| Crystal | Space group | System | Functional | Remark | Result |
|---|---|---|---|---|---|
| Ti2S3 | R-3 | Sb substituting for S, 1 in 18 | GFN1-xTB (tight binding) | - | DOS within ~0.4 eV of E_F 2.603 states/eV per atom |
| PtPdNi2Si2 (platinum palladium nickel silicide) | P4mm, No. 99 | - | rVV10 | - | DOS within ~0.4 eV of E_F 0.204 states/eV per atom |
| V6GeSb | Pm-3, No. 200 | silicon-for-antimony substitution, substitution level 1/4 | PBEsol | - | DOS within ~0.4 eV of E_F 1.173 states/eV per atom |
| Sc4Ta2BC3 | P1, No. 1 | - | r2SCAN | - | DOS within ~0.4 eV of E_F 0.414 states/eV per atom; modulus of rigidity (Hill average) 101.2 GPa; isotropic Young's modulus in the Voigt–Reuss–Hill (VRH) scheme 243.2 GPa; Sc2TaC2–Sc2TaB2 mixing energy (C2/c endmembers as reference) -3.626 meV per atom; Poisson's ratio from the Hill-averaged bulk and shear moduli 0.202; speed of sound (longitudinal, polycrystalline) 6.447 km s⁻¹ |
| Ta5Ti2C7 | R-3m | - | HSEsol | - | DOS within ~0.4 eV of E_F 0.231 states/eV per atom |
| intermetallic WRhPt14 | P4/mmm, No. 123 | neutral platinum-site vacancy (site 1 of 5), 32 atoms per supercell | PBEsol | - | DOS within ~0.4 eV of E_F 1.250 states/eV per atom |
| La2Pd4AgSi3 (lanthanum palladium silver silicide) | P-4m2, No. 115 | lithium-for-palladium substitution (site 2 of 3), substitution level 1/16 | MS0 | - | DOS within ~0.4 eV of E_F 0.540 states/eV per atom |
| ZrMo2ReS8 (zirconium molybdenum rhenium sulfide) | Pmm2, No. 25 | bismuth-for-molybdenum substitution (site 2 of 2), substitution level 1/4 | r2SCAN | - | DOS within ~0.4 eV of E_F 0.361 states/eV per atom |
| Ti4InSnC2 (titanium indium tin carbide) | P-6m2, No. 187 | - | HSE06 | - | DOS within ~0.4 eV of E_F 0.313 states/eV per atom |
| CeNi4B (cerium nickel boride) | P6/mmm, No. 191 | - | r2SCAN | - | DOS within ~0.4 eV of E_F 1.131 states/eV per atom |
| V3N5 (vanadium nitride) | Cmcm, No. 63 | - | revTPSS | - | DOS within ~0.4 eV of E_F 0.112 states/eV per atom |
| intermetallic SrMg2In9 | P4/mmm, No. 123 | neutral indium-site vacancy (site 1 of 4), 24 atoms per supercell | HSE06 | - | DOS within ~0.4 eV of E_F 0.383 states/eV per atom |
| Y5S6 (yttrium sulfide) | C2/m, No. 12 | neutral yttrium-site vacancy (site 2 of 3), 33 atoms per supercell | r²SCAN+SOC | - | DOS within ~0.4 eV of E_F 0.294 states/eV per atom |
| MnFeGe (manganese iron germanide) | Pnma, No. 62 | silicon-for-germanium substitution, with 25% silicon | LDA | - | DOS within ~0.4 eV of E_F 0.546 states/eV per atom; spin polarisation near the Fermi level -49.86 %; total spin magnetic moment of the cell 19.56 Bohr magnetons; maximum spin magnetic moment on a single atom 3.127 Bohr magnetons |
| Ti2SnN (titanium tin nitride) | P6_3/mmc, No. 194 | arsenic-for-tin substitution, substitution level 1/8 | HSE06 | - | DOS within ~0.4 eV of E_F 0.479 states/eV per atom |
| VW2B2 (vanadium tungsten boride) | P4/mbm, No. 127 | - | r²SCAN+SOC | - | DOS within ~0.4 eV of E_F 0.421 states/eV per atom |
| Ga4N2PSb | Pmm2, No. 25 | neutral antisite gallium on the phosphorus sublattice, 32 atoms per supercell | HSE06 | - | DOS within ~0.4 eV of E_F 0.107 states/eV per atom |
| Ba2In7Al | P-4m2 | - | r²SCAN+SOC | - | DOS within ~0.4 eV of E_F 0.271 states/eV per atom |
| Al4Hf2ZrC6 (aluminum hafnium zirconium carbide) | R3m, No. 160 | neutral antisite zirconium on the hafnium sublattice (site 1 of 2), 52 atoms per supercell | PBEsol | - | DOS within ~0.4 eV of E_F 0.139 states/eV per atom |
| Zr2Ti3V3N4 (zirconium titanium vanadium nitride) | Pm, No. 6 | carbon-for-nitrogen substitution (next to 2 Ti and 4 V), substitution level 1/8 | PBEsol | - | DOS within ~0.4 eV of E_F 0.631 states/eV per atom |
| intermetallic Ba3In5 | P6_3/mmc, No. 194 | neutral antisite indium on the barium sublattice (18-fold site), 32 atoms per supercell | PBEsol | - | DOS within ~0.4 eV of E_F 0.573 states/eV per atom |
| intermetallic TiNb2 | I4/mmm, No. 139 | - | r²SCAN+SOC | - | DOS within ~0.4 eV of E_F 1.527 states/eV per atom |
| intermetallic Ba5SrZn6Ga2 | P1, No. 1 | far configuration | PBEsol | - | DOS within ~0.4 eV of E_F 0.807 states/eV per atom; energy change ΔE on forming the pair from isolated defects -0.010 eV |
| In2GaAs2Sb | P-3m1, No. 164 | - | r2SCAN | - | DOS within ~0.4 eV of E_F 0.439 states/eV per atom |
| intermetallic AuCu2Al3 | P4/mmm, No. 123 | - | PBEsol | - | DOS within ~0.4 eV of E_F 0.257 states/eV per atom |
| Y4AsSe3 | Cmmm, No. 65 | sulfur-for-selenium substitution (site 1 of 2), substitution level 1/12 | r2SCAN | - | DOS within ~0.4 eV of E_F 0.401 states/eV per atom |
| intermetallic Sr2Pd3Au3Ga2 | C2/m, No. 12 | - | v2-sregTM | - | DOS within ~0.4 eV of E_F 0.402 states/eV per atom |
| WSe6ICl6 | P-1, No. 2 | sulfur-for-selenium substitution (site 3 of 3), substitution level 1/12 | HISS | - | DOS within ~0.4 eV of E_F 0.205 states/eV per atom |
| intermetallic La3Pt4Zn4 | C2/m, No. 12 | nickel-for-zinc substitution, substitution level 1/12 | HSE06 | - | DOS within ~0.4 eV of E_F 0.424 states/eV per atom |
| Ta3TiC3Si | Cm, No. 8 | neutral tantalum-site vacancy (site 3 of 3), 24 atoms per supercell | HISS | - | DOS within ~0.4 eV of E_F 0.223 states/eV per atom |
| V3P | Pm-3n | neutral O interstitial, 32-atom cell | HSE06 | doubtful: the average over energy may be far from the value at the Fermi level itself, and can even change the other way | DOS within ~0.4 eV of E_F 0.360 states/eV per atom |
| intermetallic Pt7Ag5 | Pmm2, No. 25 | gold-for-platinum substitution (site 1 of 5), substitution level 1/21 | PBEsol | - | DOS within ~0.4 eV of E_F 0.724 states/eV per atom |